Relaxed structures from a DFT study of these cases:
- Si on Zn's site with added H near the interface of amorphous Al2O3 on ZnO(11-20)
- Si on Zn's site near the interface of amorphous Al2O3 on ZnO(11-20)

They can include metastable forms and reference structures, such as a clean host or a free molecule. Learned potentials proposed many of the starting structures, and made any amorphous part.

A periodic cell (Al50HO139SiZn63, net moment 1 μB), relaxed in r2SCAN:
254
Lattice="11.2082 0 0 0 10.4233 0 0 0 24.4161" pbc="T T T"
Zn 7.531 2.708 0.273
O 3.923 7.17 0.505
O 9.644 1.741 0.58
Zn 3.811 5.171 0.63
O 7.546 10.068 0.609
Zn 9.543 10.205 0.593
O 7.527 4.625 0.691
O 3.767 2.092 0.85
Zn 1.843 2.63 0.798
O 1.848 4.632 0.754
O 9.454 7.292 0.832
Zn 1.974 7.927 0.789
O 1.974 9.829 0.815
Zn 9.284 5.264 0.934
Zn 7.62 7.955 0.851
Zn 3.718 0.087 0.968
O 6.702 2.1 2.177
Zn 6.707 0.147 2.322
Zn 10.319 2.527 2.253
O 4.706 4.655 2.291
Zn 6.617 5.212 2.256
Zn 4.8 7.819 2.255
O 10.363 9.778 2.34
O 1.012 1.971 2.385
Zn 4.859 2.691 2.417
O 10.38 4.525 2.36
O 1.095 7.184 2.424
O 6.653 7.212 2.361
Zn 10.451 7.823 2.439
O 4.853 9.81 2.366
Zn 1.015 10.404 2.382
Zn 1.006 5.231 2.477
O 9.439 1.964 3.914
Zn 7.583 2.635 3.854
O 7.545 4.607 3.929
O 3.869 7.212 3.885
O 7.581 9.794 3.909
O 3.875 1.968 3.958
Zn 1.996 2.574 3.982
O 1.993 4.554 4.011
Zn 3.843 5.234 3.957
Zn 9.423 5.173 3.988
O 9.443 7.152 3.987
Zn 2.004 7.838 4.029
Zn 7.58 7.808 3.986
O 1.999 9.809 4.022
Zn 3.873 10.409 3.995
Zn 9.454 10.41 3.961
O 6.668 1.965 5.5
Zn 10.408 2.567 5.516
Zn 4.783 7.826 5.513
Zn 6.661 10.411 5.536
O 1.067 1.934 5.595
Zn 4.801 2.575 5.581
O 10.394 4.543 5.581
O 4.776 4.555 5.566
Zn 1.046 5.183 5.623
Zn 6.643 5.202 5.558
O 1.05 7.163 5.618
O 6.634 7.182 5.611
Zn 10.383 7.778 5.595
O 4.783 9.798 5.639
O 10.418 9.756 5.561
Zn 1.077 10.381 5.665
O 9.473 1.936 7.141
Zn 7.62 2.572 7.1
Zn 3.804 5.156 7.147
O 3.8 7.138 7.094
O 7.616 9.76 7.131
Zn 2.001 2.529 7.2
O 1.966 4.51 7.245
O 7.588 4.546 7.171
Zn 9.473 5.144 7.209
O 9.418 7.118 7.187
Zn 1.95 7.813 7.24
Zn 7.578 7.792 7.222
Zn 9.488 10.384 7.172
O 3.906 1.962 7.258
O 2.011 9.791 7.336
Zn 3.881 10.402 7.281
Zn 4.835 7.486 8.645
Zn 4.914 2.725 8.738
O 1.074 1.885 8.827
O 6.708 1.963 8.777
Zn 10.407 2.506 8.752
O 10.396 4.486 8.841
O 4.795 4.752 8.848
Zn 1.03 5.202 8.83
Zn 6.746 5.186 8.799
O 0.956 7.141 8.805
Zn 10.29 7.776 8.796
O 5.011 9.658 8.832
O 10.353 9.743 8.8
Zn 6.862 10.414 8.792
O 6.7 7.158 8.928
Zn 1.059 10.306 9.015
O 3.584 7.968 10.159
Zn 1.958 2.738 10.295
Si 4.263 9.456 10.309
O 3.239 0.264 10.428
O 9.502 1.847 10.387
Zn 7.679 2.596 10.35
O 7.582 4.562 10.438
O 9.447 7.054 10.444
Zn 1.586 8.121 10.361
O 7.758 9.723 10.37
H 3.774 1.48 10.514
O 4.007 2.533 10.524
O 1.984 4.689 10.49
Zn 9.491 5.077 10.481
Zn 3.909 4.878 10.57
Zn 7.581 7.778 10.59
Zn 9.642 10.268 10.568
Zn 1.55 10.298 11.549
O 5.264 9.403 11.569
O 1.235 1.842 11.922
Zn 10.529 2.352 11.941
O 6.763 1.931 12.025
Zn 10.438 7.693 11.983
Zn 6.896 10.367 11.98
O 10.48 4.335 12.076
Zn 6.802 5.269 12.144
O 4.894 4.704 12.25
Zn 1.071 5.191 12.221
O 1.146 7.178 12.162
Zn 4.926 2.641 12.338
O 9.997 9.512 12.351
O 6.905 7.226 12.503
O 2.604 9.518 13.114
O 7.997 4.208 13.224
Zn 5.197 8.225 13.172
O 9.297 1.614 13.408
O 3.593 1.718 13.448
Al 2.038 2.53 13.371
Al 7.744 2.502 13.426
O 2.455 4.262 13.353
O 9.459 6.577 13.446
O 3.707 6.958 13.486
Al 2.167 7.858 13.463
O 7.644 9.568 13.648
Al 9.702 4.787 13.678
Al 3.929 5.189 13.776
Al 8.074 7.717 13.821
Al 9.465 10.069 14.016
Al 3.593 0.114 14.164
O 0.625 2.846 14.338
O 0.251 5.493 14.347
O 5.191 9.886 14.391
O 11.07 0.284 14.604
O 6.649 1.906 14.682
Al 10.407 1.961 14.872
O 4.917 4.201 14.896
Al 10.812 7.061 14.922
O 1.099 8.14 14.906
O 9.561 8.425 14.947
Al 6.804 0.086 15.125
O 9.553 3.674 15.113
Al 1.328 4.339 15.293
O 7.426 7.182 15.362
O 2.528 0.268 15.633
O 8.603 0.286 15.597
O 2.851 5.537 15.63
Al 0.936 9.821 15.646
Al 6.108 3.098 15.898
O 2.442 3.024 16.028
Al 3.792 4.114 16.33
O 4.93 7.645 16.279
O 6.859 4.723 16.414
Al 6.266 6.415 16.516
Al 8.758 7.631 16.55
O 10.241 6.633 16.58
O 10.344 1.879 16.677
Al 10.1 3.61 16.788
O 0.413 4.466 16.848
O 6.326 10.266 16.849
Al 3.129 1.538 16.914
O 4.658 2.615 16.923
Al 3.47 6.734 16.96
Al 9.547 0.276 17.11
O 0.007 9.805 17.192
O 7.202 2.442 17.262
O 4.597 5.38 17.496
Al 5.04 9.1 17.556
O 1.792 6.848 17.688
O 3.926 0.047 17.825
O 7.352 6.987 17.827
O 8.938 8.923 17.766
Al 7.47 4.056 17.897
Al 0.219 5.964 17.924
O 9.182 4.307 18.133
Al 6.957 0.966 18.188
O 3.962 7.885 18.445
O 2.15 1.585 18.476
O 8.672 0.762 18.638
Al 11.084 9.04 18.811
O 2.827 4.157 18.888
Al 7.689 8.335 18.912
Al 1.344 3.067 19.136
Al 4.55 4.497 19.07
O 10.714 7.3 19.091
Al 2.408 7.66 19.145
O 6.231 9.356 19.103
Al 2.837 0.115 19.206
O 6.299 4.101 19.215
O 0.387 4.756 19.341
O 1.64 9.227 19.298
O 10.899 2.385 19.444
Al 9.992 3.952 19.754
O 6.277 1.484 19.925
Al 9.681 1.265 20.11
O 10.402 9.95 20.178
O 8.649 2.794 20.314
O 2.2 6.64 20.479
O 8.176 7.796 20.503
Al 5.706 10.323 20.515
Al 6.974 3.096 20.563
Al 9.815 6.977 20.62
Al 2.384 4.821 20.707
O 3.911 10.307 20.669
O 4.241 4.752 20.8
O 1.803 3.078 20.897
O 9.489 5.251 20.889
O 11.043 7.656 21.747
O 6.886 4.389 21.802
O 6.638 9.664 21.857
Al 10.876 9.916 21.949
O 1.376 0.176 22.026
O 10.104 1.152 21.978
Al 5.312 5.095 22.144
O 5.466 6.858 22.145
Al 1.607 7.114 22.139
Al 7.109 7.802 22.137
Al 1.651 1.98 22.214
O 1.849 5.296 22.381
Al 3.127 10.123 22.361
Al 8.664 4.951 22.498
O 2.936 8.286 22.522
O 3.304 1.583 22.723
O 8.478 6.794 22.769
O 8.787 3.309 23.099
Al 10.106 2.258 23.369
Al 4.575 7.933 23.415
O 10.151 9.222 23.434
O 0.66 2.756 23.494
O 4.624 4.179 23.513
O 6.123 1.583 23.612
O 10.299 5.337 23.585
Al 10.214 7.37 23.554
O 4.507 9.818 23.591
Al 6.352 10.172 23.632
Al 4.552 2.402 23.687
Al 0.841 5.116 23.781
O 6.389 8.255 23.82
O 0.868 7.013 23.905

A periodic cell (Al50HO139SiZn63, net moment 1 μB), relaxed in r2SCAN:
254
Lattice="11.2082 0 0 0 10.4233 0 0 0 24.4161" pbc="T T T"
Zn 7.52 2.721 0.258
O 3.936 7.177 0.51
O 9.678 1.75 0.587
Zn 3.822 5.176 0.62
O 7.553 10.073 0.594
Zn 9.55 10.218 0.604
O 7.538 4.645 0.672
O 3.78 2.096 0.847
Zn 1.861 2.637 0.799
O 1.86 4.635 0.751
O 9.464 7.303 0.842
Zn 1.984 7.926 0.78
Zn 7.627 7.962 0.825
O 1.988 9.829 0.803
Zn 3.733 0.088 0.947
Zn 9.296 5.271 0.951
O 6.727 2.105 2.172
Zn 6.636 5.225 2.243
Zn 6.729 0.148 2.316
Zn 10.345 2.533 2.26
O 4.728 4.662 2.282
Zn 4.82 7.821 2.256
O 4.875 9.811 2.342
O 1.038 1.977 2.391
Zn 4.882 2.696 2.402
O 10.405 4.533 2.366
O 1.122 7.193 2.434
O 6.678 7.224 2.356
Zn 10.476 7.831 2.441
O 10.375 9.787 2.356
Zn 1.03 10.411 2.361
Zn 1.033 5.239 2.475
Zn 7.615 2.638 3.843
O 9.475 1.976 3.932
O 7.583 4.611 3.902
O 3.91 7.215 3.906
O 7.601 9.809 3.92
Zn 9.472 -0.001 3.98
O 3.912 1.968 3.952
Zn 2.032 2.575 3.985
O 2.028 4.556 4.005
Zn 3.876 5.236 3.956
Zn 9.46 5.177 3.999
O 9.485 7.159 4.003
Zn 2.043 7.843 4.033
Zn 7.623 7.823 3.968
O 2.027 9.815 3.995
Zn 3.909 10.407 3.97
O 6.721 1.964 5.498
Zn 10.436 2.568 5.546
Zn 6.7 5.213 5.536
Zn 4.848 7.792 5.542
O 1.102 1.953 5.608
Zn 4.855 2.587 5.564
O 10.432 4.548 5.592
O 4.831 4.566 5.555
Zn 1.088 5.176 5.622
O 1.096 7.156 5.628
O 6.716 7.192 5.607
Zn 10.432 7.787 5.605
O 4.855 9.772 5.588
O 10.396 9.768 5.608
Zn 1.052 10.4 5.597
Zn 6.731 10.41 5.585
Zn 7.7 2.586 7.082
O 7.663 4.562 7.13
Zn 3.847 10.385 7.123
O 3.916 1.929 7.192
O 9.544 1.909 7.189
Zn 2.039 2.576 7.215
O 2.037 4.55 7.242
Zn 3.904 5.153 7.178
Zn 9.534 5.172 7.23
O 3.915 7.134 7.168
O 9.524 7.157 7.246
Zn 2.043 7.76 7.231
Zn 7.653 7.787 7.227
O 2.011 9.736 7.196
O 7.614 9.774 7.254
Zn 9.528 10.354 7.285
O 6.787 1.985 8.719
Zn 4.919 2.542 8.749
Zn 6.725 5.133 8.74
Zn 10.477 2.515 8.797
O 4.842 4.497 8.819
O 10.484 4.498 8.835
Zn 4.847 7.679 8.78
Zn 10.506 7.755 8.827
O 1.15 1.914 8.864
Zn 1.129 5.163 8.877
O 6.715 7.122 8.863
O 1.188 7.165 8.933
O 4.593 9.676 8.868
O 10.561 9.734 8.901
Zn 1.216 10.373 8.857
Zn 6.747 10.413 8.893
Si 4.201 0.009 10.331
H 5.713 0.54 10.282
Zn 7.737 2.51 10.347
O 7.679 4.491 10.32
O 3.885 1.7 10.376
O 9.588 1.822 10.441
Zn 3.906 5.107 10.418
O 9.589 7.046 10.421
O 3.982 7.072 10.44
Zn 7.728 7.674 10.446
O 7.759 9.624 10.398
O 2.514 9.872 10.407
Zn 2.051 2.519 10.482
O 2.051 4.489 10.494
Zn 9.565 5.057 10.482
Zn 2.174 7.819 10.477
Zn 9.612 10.247 10.565
O 4.75 9.723 11.802
O 6.807 1.836 12.046
Zn 10.63 2.363 12.005
Zn 6.823 5.079 11.983
Zn 4.922 2.473 12.07
O 10.538 4.339 12.086
O 4.912 4.468 12.062
Zn 10.492 7.597 12.064
Zn 4.887 7.671 12.058
Zn 6.806 10.22 12.054
O 1.307 1.775 12.16
Zn 1.164 5.093 12.206
O 6.73 7.064 12.248
O 1.263 7.166 12.215
O 10.607 9.585 12.202
Zn 1.262 10.245 12.154
O 8.017 4.136 13.134
O 9.239 6.508 13.196
O 8.115 9.254 13.155
O 2.65 9.386 13.252
O 9.321 1.53 13.418
O 3.734 1.608 13.352
Al 7.778 2.451 13.427
O 2.482 4.171 13.369
O 3.774 6.762 13.419
Al 4.105 10.326 13.524
Al 9.669 4.822 13.647
Al 4.026 4.999 13.571
Al 7.873 7.561 13.572
Al 2.296 7.722 13.605
Al 2.183 2.414 13.763
Al 9.619 9.936 13.904
O 5.623 9.988 14.258
O 0.573 2.886 14.362
O 0.224 5.553 14.35
O 11.122 0.265 14.617
O 6.789 2 14.806
Al 10.402 1.95 14.849
O 4.919 4.211 14.849
O 9.941 8.336 14.846
O 9.521 3.711 15.088
O 1.372 8.104 15.113
Al 11.144 7.068 15.167
Al 6.803 0.259 15.33
Al 1.272 4.35 15.316
O 7.507 7.334 15.319
O 8.562 10.393 15.499
O 2.481 0.349 15.692
O 2.726 5.542 15.717
Al 1.014 9.855 15.715
O 2.521 2.978 15.757
Al 6.165 3.222 15.942
O 6.867 4.863 16.248
Al 3.781 4.151 16.257
O 4.956 7.728 16.308
Al 8.961 7.789 16.276
Al 6.289 6.533 16.418
O 10.141 1.819 16.61
O 10.288 6.644 16.646
Al 9.964 3.574 16.797
Al 3.173 1.505 16.859
O 4.657 2.68 16.921
O 0.359 4.365 16.892
O 6.305 0.072 17.004
Al 3.427 6.746 16.98
Al 9.453 0.183 17.083
O 11.107 9.739 17.209
O 7.275 2.748 17.343
O 4.552 5.383 17.457
Al 5.017 9.129 17.623
O 1.72 6.829 17.739
O 8.707 8.807 17.667
O 3.931 0.073 17.864
Al 7.421 4.58 17.913
Al 0.173 5.919 18.001
O 7.196 6.606 17.985
Al 7.003 1.253 18.203
O 9.187 4.442 18.156
O 2.138 1.613 18.416
O 3.881 7.891 18.41
O 8.657 0.739 18.608
O 2.775 4.168 18.856
Al 7.586 8.106 18.866
Al 11.104 9.039 18.866
Al 4.498 4.515 19.038
Al 1.315 3.064 19.1
O 10.673 7.317 19.132
O 6.145 9.136 19.122
Al 2.823 0.165 19.207
O 6.255 4.186 19.225
Al 2.362 7.671 19.158
O 1.633 9.261 19.309
O 10.855 2.398 19.361
O 0.386 4.762 19.421
Al 9.958 3.96 19.757
O 6.271 1.488 19.894
Al 9.67 1.27 20.082
O 10.378 9.96 20.19
O 8.631 2.784 20.305
Al 5.718 10.275 20.443
Al 6.958 3.144 20.515
O 2.176 6.658 20.495
O 8.141 7.745 20.489
Al 2.309 4.821 20.673
Al 9.784 6.972 20.66
O 3.913 10.321 20.658
O 4.179 4.75 20.78
O 1.771 3.045 20.866
O 9.463 5.24 20.914
O 6.863 4.392 21.801
O 11.028 7.653 21.77
O 6.636 9.667 21.828
O 1.376 0.178 22.025
O 10.131 1.186 21.967
Al 10.871 9.94 21.961
Al 5.273 5.094 22.107
O 5.45 6.856 22.138
Al 7.095 7.799 22.114
Al 1.642 1.985 22.21
Al 1.596 7.107 22.154
Al 3.132 10.127 22.347
O 1.81 5.28 22.364
Al 8.638 4.952 22.523
O 2.927 8.287 22.533
O 3.294 1.59 22.724
O 8.479 6.81 22.771
O 8.771 3.302 23.104
Al 10.11 2.276 23.372
Al 4.573 7.936 23.408
O 10.158 9.238 23.445
O 0.665 2.788 23.494
O 4.612 4.184 23.499
O 6.121 1.588 23.615
O 10.286 5.332 23.599
Al 10.219 7.378 23.562
O 4.512 9.822 23.576
Al 6.356 10.179 23.605
Al 4.551 2.407 23.674
Al 0.829 5.085 23.777
O 6.389 8.262 23.802
O 0.868 6.998 23.918

A periodic cell (Al50HO139SiZn63, charge +1), relaxed in r2SCAN:
254
Lattice="11.2082 0 0 0 10.4233 0 0 0 24.4161" pbc="T T T"
Zn 7.501 2.719 0.241
O 3.936 7.173 0.518
O 9.696 1.74 0.595
Zn 3.821 5.173 0.611
O 7.561 10.066 0.578
Zn 9.557 10.211 0.588
O 7.539 4.624 0.702
O 3.777 2.09 0.85
Zn 1.859 2.626 0.791
O 1.863 4.625 0.758
O 9.471 7.286 0.843
Zn 1.983 7.922 0.76
Zn 7.639 7.94 0.792
O 1.996 9.822 0.816
Zn 3.742 0.081 0.932
Zn 9.3 5.251 0.934
O 6.72 2.105 2.187
Zn 6.63 5.232 2.246
Zn 4.823 7.829 2.243
Zn 6.734 0.151 2.28
Zn 10.346 2.542 2.253
O 4.722 4.671 2.29
O 6.678 7.228 2.333
O 4.879 9.82 2.349
O 1.04 1.985 2.401
Zn 4.878 2.704 2.388
O 10.408 4.539 2.374
O 1.131 7.199 2.439
Zn 10.488 7.833 2.418
O 10.386 9.789 2.351
Zn 1.034 10.421 2.354
Zn 1.037 5.247 2.463
Zn 7.62 2.658 3.835
O 9.478 1.994 3.939
O 7.587 4.627 3.912
Zn 3.871 5.266 3.947
O 3.918 7.243 3.914
Zn 7.637 7.843 3.915
O 7.619 9.829 3.89
Zn 3.919 0.01 3.962
Zn 9.489 0.018 3.959
O 3.911 1.995 3.957
Zn 2.032 2.602 3.977
O 2.026 4.582 4.012
Zn 9.462 5.2 3.989
O 9.498 7.182 3.999
Zn 2.053 7.87 4.019
O 2.042 9.84 3.995
Zn 6.733 0.037 5.516
O 6.718 2.012 5.512
Zn 4.854 2.644 5.547
Zn 10.433 2.604 5.542
Zn 6.698 5.234 5.533
O 6.707 7.21 5.533
Zn 4.851 7.829 5.544
Zn 1.087 0.018 5.588
O 1.101 1.994 5.614
O 4.818 4.621 5.566
O 10.434 4.582 5.594
Zn 1.087 5.217 5.617
O 1.12 7.196 5.633
Zn 10.46 7.825 5.578
O 4.866 9.812 5.599
O 10.433 9.806 5.59
Zn 3.884 0.017 7.135
Zn 7.684 2.617 7.111
O 7.655 4.586 7.137
Zn 7.682 7.825 7.102
O 7.655 9.809 7.147
O 3.912 1.977 7.17
O 9.537 1.96 7.198
Zn 2.043 2.638 7.206
O 2.041 4.61 7.242
Zn 3.901 5.248 7.181
Zn 9.522 5.212 7.219
O 3.93 7.238 7.207
O 9.543 7.194 7.21
Zn 2.041 7.806 7.249
O 2.057 9.786 7.193
Zn 9.548 10.405 7.245
Zn 4.907 2.619 8.71
Zn 6.727 5.205 8.747
O 6.724 7.183 8.688
Zn 1.151 0.006 8.801
Zn 6.811 0.041 8.768
O 6.746 1.994 8.764
Zn 10.482 2.591 8.796
O 4.843 4.56 8.791
O 10.46 4.567 8.837
Zn 4.876 7.755 8.841
Zn 10.475 7.785 8.827
O 1.156 1.968 8.851
Zn 1.116 5.194 8.884
O 1.148 7.193 8.917
O 10.532 9.769 8.869
O 4.796 9.891 8.973
O 2.437 9.827 10.247
Si 3.954 0.013 10.301
O 3.946 1.683 10.291
O 7.636 4.529 10.33
Zn 7.692 7.866 10.279
O 7.78 9.861 10.309
O 9.615 1.908 10.436
Zn 7.738 2.538 10.382
Zn 3.899 5.126 10.412
O 3.93 7.103 10.419
O 9.482 7.111 10.391
Zn 2.054 2.53 10.496
O 2.049 4.495 10.475
Zn 9.515 5.107 10.495
Zn 2.107 7.806 10.508
Zn 9.645 10.341 10.559
H 6.31 8.062 11.154
O 4.741 10.015 11.671
O 6.782 1.75 11.992
Zn 10.645 2.429 12.011
O 4.879 4.403 12.001
O 10.564 4.391 12.048
Zn 6.791 10.088 12.049
O 1.313 1.774 12.149
Zn 4.93 2.444 12.085
Zn 6.839 5.029 12.063
Zn 5.021 7.463 12.059
Zn 10.358 7.581 12.095
Zn 1.187 5.123 12.222
O 1.16 7.197 12.19
O 10.491 9.564 12.201
Zn 1.019 10.331 12.617
O 8.114 3.98 13.029
O 6.381 6.56 13.101
O 2.651 9.397 13.147
O 9.167 6.449 13.213
O 8.056 9.078 13.152
O 3.661 6.728 13.319
O 9.309 1.44 13.404
O 3.725 1.624 13.358
Al 7.762 2.342 13.379
O 2.491 4.184 13.36
Al 4.112 10.345 13.418
Al 4.067 5.006 13.537
Al 2.263 7.741 13.538
Al 9.673 4.78 13.638
Al 7.765 7.415 13.728
Al 2.208 2.451 13.789
Al 9.541 9.859 13.9
O 5.617 9.964 14.17
O 0.554 2.868 14.324
O 0.217 5.532 14.343
O 11.15 0.21 14.534
Al 10.388 1.923 14.818
O 6.779 1.953 14.779
O 4.911 4.165 14.82
O 9.973 8.306 14.85
O 9.52 3.678 15.082
O 1.387 8.106 15.074
Al 11.176 7.045 15.169
Al 6.771 0.208 15.306
Al 1.265 4.343 15.318
O 7.565 7.368 15.492
O 8.546 10.332 15.488
O 2.448 0.335 15.689
O 2.507 2.958 15.72
O 2.716 5.519 15.726
Al 1.001 9.826 15.731
Al 6.162 3.198 15.913
Al 3.781 4.128 16.23
O 6.859 4.845 16.24
O 4.955 7.701 16.316
Al 9.039 7.804 16.333
Al 6.299 6.516 16.452
O 10.142 1.769 16.573
O 10.341 6.635 16.661
Al 3.168 1.477 16.849
Al 9.96 3.532 16.794
O 4.642 2.647 16.893
O 0.356 4.326 16.891
O 6.291 0.034 16.983
Al 3.43 6.717 16.982
Al 9.428 0.166 17.088
O 11.085 9.714 17.191
O 7.261 2.716 17.315
O 4.548 5.347 17.45
Al 5.007 9.096 17.623
O 1.725 6.809 17.735
O 8.746 8.786 17.741
O 3.922 0.045 17.854
Al 7.405 4.551 17.909
Al 0.191 5.891 18.006
O 9.174 4.402 18.145
O 7.162 6.55 18.052
Al 6.976 1.23 18.185
O 2.133 1.596 18.405
O 3.878 7.866 18.42
O 8.639 0.74 18.597
O 2.763 4.149 18.861
Al 7.574 8.065 18.889
Al 11.076 9.018 18.862
Al 4.489 4.49 19.033
Al 1.306 3.043 19.094
O 10.683 7.292 19.14
O 6.144 9.114 19.119
Al 2.811 0.144 19.196
O 6.239 4.136 19.217
Al 2.352 7.656 19.156
O 10.841 2.376 19.34
O 1.613 9.246 19.294
O 0.376 4.738 19.421
Al 9.946 3.939 19.748
O 6.26 1.461 19.885
Al 9.658 1.256 20.076
O 10.364 9.948 20.192
O 8.624 2.764 20.316
Al 5.709 10.251 20.435
Al 6.946 3.113 20.509
O 2.166 6.64 20.494
O 8.144 7.725 20.512
Al 2.305 4.8 20.669
Al 9.788 6.947 20.654
O 3.902 10.301 20.652
O 4.173 4.731 20.778
O 1.754 3.025 20.864
O 9.454 5.219 20.911
O 6.856 4.366 21.797
O 11.02 7.616 21.778
O 6.628 9.652 21.825
O 1.37 0.162 22.03
O 10.136 1.183 21.972
Al 10.865 9.935 21.96
Al 5.268 5.078 22.099
O 5.446 6.839 22.144
Al 7.092 7.779 22.116
Al 1.633 1.969 22.208
Al 1.594 7.085 22.152
Al 3.127 10.112 22.339
O 1.819 5.261 22.367
Al 8.623 4.932 22.508
O 2.92 8.271 22.539
O 3.286 1.577 22.727
O 8.46 6.779 22.797
O 8.761 3.292 23.121
Al 10.109 2.272 23.375
Al 4.569 7.923 23.403
O 10.159 9.219 23.443
O 0.668 2.786 23.5
O 4.613 4.174 23.504
O 6.112 1.577 23.624
O 10.29 5.31 23.598
Al 10.221 7.353 23.554
O 4.506 9.812 23.574
Al 6.353 10.167 23.593
Al 4.542 2.398 23.669
Al 0.832 5.058 23.772
O 6.381 8.255 23.801
O 0.869 6.976 23.923
